DFT results

We ran ωB97X-D3(BJ) on the saddle point for the gas-phase GeH(OCH3)3 + CH3OH → Ge(OCH3)4 + H2 protonolysis reaction (singlet path) and found that its r_H–H (bond being formed) is 1.07 Å and its Mayer bond order (MBO) of the H–H bond being formed is 0.45.